{"formula": "orthorhombic GeSi₄C", "sg": "Imm2, #44", "case": "(010)-oriented surface, 7.3 Å film", "xc": "r²SCAN", "work function [eV]": 4.8}
{"formula": "Sr", "case": "film with its surfaces parallel to the (101̄0) planes, about 11 Å thick", "xc": "r²SCAN", "work function [eV]": 2.5}
{"formula": "rhombohedral GeSiCSn", "sg": "R3m, #160", "case": "(112̄0)-oriented surface, 5.7 Å film", "xc": "GGA-PBEsol", "work function [eV]": 4.8}
{"formula": "monoclinic MnRuP₂", "sg": "P2₁/m, #11", "case": "(001)-oriented surface, 18.0 Å film", "xc": "GGA-PBEsol", "remark": "doubtful", "work function [eV]": 5.1}
{"formula": "SnGeH", "case": "2D slab, with F for the outermost H", "xc": "GGA-PBE", "remark": "doubtful", "work function [eV]": 6.8}
{"formula": "CsCl-type MgAu", "case": "(110)-oriented surface, 11.5 Å film", "xc": "GGA-PBEsol", "work function [eV]": 4.1}
{"formula": "MoS₂", "case": "substitutional Re impurity at the Mo site (Re_Mo) in a sheet, 25% Re", "xc": "GGA-PBEsol", "work function [eV]": 4.0}
{"formula": "trigonal VS₂", "sg": "P3̄m1, #164", "case": "2D slab, 1 layer", "xc": "r²SCAN", "work function [eV]": 5.6}
{"formula": "orthorhombic Ir₂Pd₃", "sg": "Immm, #71", "case": "(001)-oriented surface, 6.8 Å film", "xc": "vdW-DF-cx", "work function [eV]": 4.9}
{"formula": "EuGe2-type BaSi₂", "case": "(112̄0)-oriented surface, 10.2 Å film", "xc": "LDA", "work function [eV]": 3.3}
{"formula": "orthorhombic TiMo₃N₂", "sg": "Imm2, #44", "case": "(010)-oriented surface, 4.2 Å film", "xc": "r²SCAN", "work function [eV]": 3.9}
{"formula": "CoAl", "case": "film with its surfaces parallel to the (110) planes, about 10 Å thick, with Pt for the outermost Al", "xc": "GGA-PBE", "work function [eV]": 5.3}
{"formula": "orthorhombic LiFe₂ZnAs₂", "sg": "Pmma, #51", "case": "(110)-oriented surface, 7.7 Å film", "xc": "GGA-PBEsol", "remark": "doubtful", "work function [eV]": 4.6}
{"formula": "Mg2SiSe6S", "sg": "R3", "case": "sheet, 3 layers", "xc": "LDA", "remark": "doubtful", "work function [eV]": 5.3}
{"formula": "NaCrSe2", "sg": "R-3m", "case": "(11-20) surface, 5.7 Å film", "xc": "GGA-PBE", "work function [eV]": 4.1}
{"formula": "ZrWC2", "sg": "P-6m2", "case": "(11-20) surface, 9.1 Å film", "xc": "WC", "work function [eV]": 3.0}
{"formula": "rhombohedral GeBi₂Se₂Te₂", "sg": "R3m, #160", "case": "2D slab, 2 layers", "xc": "rev-vdW-DF2", "remark": "doubtful", "work function [eV]": 4.3}
{"formula": "Pt", "case": "film with its surfaces parallel to the (001) planes, about 10 Å thick, with Cu for the outermost Pt", "xc": "LDA", "work function [eV]": 4.7}
{"formula": "monoclinic NiAs₂", "sg": "C2/c, #15", "case": "(001)-oriented surface, 13.1 Å film", "xc": "GGA-PBEsol", "work function [eV]": 4.8}
{"formula": "Nb2CN", "sg": "R-3m", "case": "(11-20) surface, 6.3 Å film", "xc": "r²SCAN", "work function [eV]": 3.7}
{"formula": "orthorhombic ordered Ta₀.₅Nb₀.₅P", "sg": "Imm2, #44", "case": "(100)-oriented surface, 9.9 Å film", "xc": "GGA-PBEsol", "work function [eV]": 4.7}
{"formula": "orthorhombic HfPtSi", "sg": "Pnma, #62", "case": "(010)-oriented surface, 3.9 Å film", "xc": "GGA-PBEsol", "work function [eV]": 4.5}
{"formula": "GeBi2Se4", "sg": "R3m", "case": "sheet, 1 layer", "xc": "LDA", "remark": "doubtful", "work function [eV]": 6.0}
{"formula": "MoTe2", "case": "As substituting for Te in a sheet, 12.5% As", "xc": "GGA-PBE", "remark": "doubtful", "work function [eV]": 5.0}